Computed values

According to PET-OMat-S (machine-learned potential), MnFe3Pt (I4mm) has a frequency of the lowest Γ-point optical mode (negative values denote imaginary frequencies) of 109.7 1/cm.
At the SevenNet-0 (machine-learned potential) level, LiOsP2O6 (R3m) shows a frequency of the lowest Γ-point optical mode (negative values denote imaginary frequencies) of -35.09 1/cm.
At the MACE-MPA-0 (machine-learned potential) level, monoclinic V2SnO6 (C2/c) shows a frequency of the lowest Γ-point optical mode (negative values denote imaginary frequencies) of 65.38 1/cm.
At the PET-OMat-S (machine-learned potential) level, cubic BaNiSi (P2_13) shows a frequency of the lowest Γ-point optical mode (negative values denote imaginary frequencies) of 62.24 1/cm.
According to PET-OMat-S (machine-learned potential), cubic Zr4Co5Ag3Sn4 (P-43m) has a frequency of the lowest Γ-point optical mode (negative values denote imaginary frequencies) of 29.73 1/cm.
At the PET-OMat-S (machine-learned potential) level, orthorhombic RuCoPtPd (Pmmm) shows a frequency of the lowest Γ-point optical mode (negative values denote imaginary frequencies) of 113.1 1/cm.
According to PET-MAD-S 1.6 (machine-learned potential), tetragonal W4Mo3 (I4/mmm) has a frequency of the lowest Γ-point optical mode (negative values denote imaginary frequencies) of 70.60 1/cm.
According to MACE-MPA-0 (machine-learned potential), trigonal Y2Pt3PdGa2 (P3m1) has a frequency of the lowest Γ-point optical mode (negative values denote imaginary frequencies) of 56.68 1/cm.
At the rVV10 level, tetragonal MnFe4Co2Pt (I4/mmm) shows a frequency of the lowest Γ-point optical mode (negative values denote imaginary frequencies) of 84.70 1/cm.
At the GGA-PBEsol level, tetragonal Y2Pd2O5 (P4_2/m) shows a frequency of the lowest Γ-point optical mode (negative values denote imaginary frequencies) of 113.5 1/cm.
At the GGA-PBEsol level, rhombohedral Ga4AlInN6 (R3) shows a frequency of the lowest Γ-point optical mode (negative values denote imaginary frequencies) of 123.2 1/cm, an average ε_∞ of 5.975 and a directionally averaged long-wavelength refractive index of 2.444.
According to SevenNet-0 (machine-learned potential), Hf4Mo3 (R-3m) has a frequency of the lowest Γ-point optical mode (negative values denote imaginary frequencies) of 52.36 1/cm.
At the GFN1-xTB (tight binding) level, SiGe (P-3m1) shows a frequency of the lowest Γ-point optical mode (negative values denote imaginary frequencies) of 51.16 1/cm.
According to rVV10, monoclinic C12H20CoN2O12 (C2/m) (under an applied pressure of 0.5 GPa) has a frequency of the lowest Γ-point optical mode (negative values denote imaginary frequencies) of -443.1 1/cm.
According to GGA-PBEsol, hexagonal YScCTe (P6_3mc) has a frequency of the lowest Γ-point optical mode (negative values denote imaginary frequencies) of 75.96 1/cm.
At the GGA-PBEsol level, tetragonal KGaSiS4 (I-4) shows a frequency of the lowest Γ-point optical mode (negative values denote imaginary frequencies) of 73.77 1/cm.
At the EAM (force field) level, hexagonal Ti3Co2Al3 (P-62m) (remark: doubtful: it relaxed to a cell whose proportions differ from the given one's by over 8%) shows a frequency of the lowest Γ-point optical mode (negative values denote imaginary frequencies) of 62.16 1/cm.
At the CHGNet 0.3.0 (machine-learned potential) level, trigonal MgZn2F6 (P-31m) shows a frequency of the lowest Γ-point optical mode (negative values denote imaginary frequencies) of 107.7 1/cm.
According to rev-vdW-DF2, HfSnS3Se (Pm) has a frequency of the lowest Γ-point optical mode (negative values denote imaginary frequencies) of 45.80 1/cm.
At the PET-OMat-S (machine-learned potential) level, hexagonal SnNi5 (P-62m) shows a frequency of the lowest Γ-point optical mode (negative values denote imaginary frequencies) of 115.2 1/cm.
At the r2SCAN+D3(BJ) level, CCl3F3Si (C2/m) shows a frequency of the lowest Γ-point optical mode (negative values denote imaginary frequencies) of 21.27 1/cm.
At the SevenNet-l3i5 (machine-learned potential) level, trigonal BaIrPbO6 (P312) shows a frequency of the lowest Γ-point optical mode (negative values denote imaginary frequencies) of 66.30 1/cm.
According to PET-OMat-S (machine-learned potential), monoclinic HfTaNb2O8 (C2/m) has a frequency of the lowest Γ-point optical mode (negative values denote imaginary frequencies) of -213.0 1/cm.
According to r²SCAN, FeNiAl2 (P4/mmm) has a frequency of the lowest Γ-point optical mode (negative values denote imaginary frequencies) of 203.5 1/cm.
At the MACE-MPA-0 (machine-learned potential) level, tetragonal Ba2Ca4TiO8 (I4/mmm) shows a frequency of the lowest Γ-point optical mode (negative values denote imaginary frequencies) of -169.3 1/cm.
At the PET-MAD-S 1.6+D3(BJ) (machine-learned potential) level, trigonal Y2H2FBr3 (P3m1) shows a frequency of the lowest Γ-point optical mode (negative values denote imaginary frequencies) of 24.24 1/cm.
According to GFN1-xTB (tight binding), trigonal ZrW2Se8 (P-3m1) has a frequency of the lowest Γ-point optical mode (negative values denote imaginary frequencies) of 32.83 1/cm.
According to SevenNet-l3i5 (machine-learned potential), orthorhombic TaNbAsO7F (Amm2) has a frequency of the lowest Γ-point optical mode (negative values denote imaginary frequencies) of -26.09 1/cm.
According to r²SCAN, U2Ti (P6/mmm) has a frequency of the lowest Γ-point optical mode (negative values denote imaginary frequencies) of 125.9 1/cm.
At the GGA-PBEsol level, C15 ZrMo2 shows a frequency of the lowest Γ-point optical mode (negative values denote imaginary frequencies) of 170.4 1/cm.
According to PET-OMat-S (machine-learned potential), U2CoPtGe (Pmc21) has a frequency of the lowest Γ-point optical mode (negative values denote imaginary frequencies) of 55.89 1/cm.
According to SevenNet-0 (machine-learned potential), Ni2CuSn (Amm2) has a frequency of the lowest Γ-point optical mode (negative values denote imaginary frequencies) of 70.12 1/cm.